We ran r2SCAN+rVV10 on Ca7SeBr12 (No. 148) and found that its 4p orbital population per Se atom (occupied states) is 5.4, its Se 4p-band center vs. VBM (occupied states) is -0.48 eV, its 4p orbital population per Br atom (occupied states) is 5.7 and its Br 4p-band center vs. VBM (occupied states) is -1.31 eV. When PdIrBr6 (C2/m) is calculated with r2SCAN+rVV10, the 4d orbital population per Pd atom (occupied states) is 8.9, the band center ε_4d − E_F of occupied Pd states is -2.23 eV, the 5d orbital population per Ir atom (occupied states) is 7.4, the band center ε_5d − E_F of occupied Ir states is -2.80 eV, the 4p orbital population per Br atom (occupied states) is 5.2 and the band center ε_4p − E_F of occupied Br states is -2.81 eV. We ran r2SCAN on SrCa3Cu (No. 11) and found that its 3d orbital population per Cu atom (occupied states) is 9.9 and its band center ε_3d − E_F of occupied Cu states is -3.09 eV. We ran r2SCAN on gudmundite (FeSbS) and found that its 3d orbital population per Fe atom (occupied states) is 7.0, its Fe 3d-band center vs. VBM (occupied states) is -1.42 eV, its 5s orbital population per Sb atom (occupied states) is 1.7, its Sb 5s-band center vs. VBM (occupied states) is -9.10 eV, its 5p orbital population per Sb atom (occupied states) is 3.1 and its Sb 5p-band center vs. VBM (occupied states) is -3.31 eV. We ran r2SCAN+rVV10 on C6H16Cl2N2 (No. 14) and found that its 3p orbital population per Cl atom (occupied states) is 5.7 and its Cl 3p-band center vs. VBM (occupied states) is -0.42 eV. When Cs2SrAs2O7 (No. 15) is calculated with r2SCAN, the 5p orbital population per Cs atom (occupied states) is 6.0, the Cs 5p-band center vs. VBM (occupied states) is -6.01 eV, the 4s orbital population per As atom (occupied states) is 0.5, the As 4s-band center vs. VBM (occupied states) is -7.70 eV, the 4p orbital population per As atom (occupied states) is 1.2 and the As 4p-band center vs. VBM (occupied states) is -3.95 eV. We ran r2SCAN on Pr3Al4Si6 (No. 164) and found that its 5d orbital population per Pr atom (occupied states) is 2.3, its band center ε_5d − E_F of occupied Pr states is -2.69 eV, its 3p orbital population per Al atom (occupied states) is 1.9, its band center ε_3p − E_F of occupied Al states is -4.83 eV, its 3p orbital population per Si atom (occupied states) is 3.0 and its band center ε_3p − E_F of occupied Si states is -3.47 eV. We ran r2SCAN+rVV10 on C14H14N4S4 (No. 15) and found that its 2p orbital population per C atom (occupied states) is 2.8, its C 2p-band center vs. VBM (occupied states) is -4.90 eV, its 1s orbital population per H atom (occupied states) is 0.7, its H 1s-band center vs. VBM (occupied states) is -5.33 eV, its 2p orbital population per N atom (occupied states) is 3.4 and its N 2p-band center vs. VBM (occupied states) is -3.81 eV. When NaBiS2 (No. 166) is calculated with r2SCAN, the 6s orbital population per Bi atom (occupied states) is 2.0, the Bi 6s-band center vs. VBM (occupied states) is -9.58 eV, the 6p orbital population per Bi atom (occupied states) is 2.1, the 3p orbital population per S atom (occupied states) is 4.9 and the S 3p-band center vs. VBM (occupied states) is -1.84 eV. We ran r2SCAN on Mg5Pd4Pt (No. 123) and found that its 4d orbital population per Pd atom (occupied states) is 9.7, its band center ε_4d − E_F of occupied Pd states is -3.27 eV, its 5d orbital population per Pt atom (occupied states) is 9.4 and its band center ε_5d − E_F of occupied Pt states is -3.39 eV. When SrCa2YAu4 (R-3m) is calculated with r2SCAN, the 4d orbital population per Y atom (occupied states) is 2.4, the band center ε_4d − E_F of occupied Y states is -2.45 eV, the 5d orbital population per Au atom (occupied states) is 9.8 and the band center ε_5d − E_F of occupied Au states is -4.80 eV. We ran r2SCAN on Ti5Si2P2 (No. 64) and found that its 3d orbital population per Ti atom (occupied states) is 3.0, its band center ε_3d − E_F of occupied Ti states is -2.14 eV, its 3p orbital population per Si atom (occupied states) is 3.1, its band center ε_3p − E_F of occupied Si states is -3.56 eV, its 3p orbital population per P atom (occupied states) is 3.8 and its band center ε_3p − E_F of occupied P states is -4.00 eV.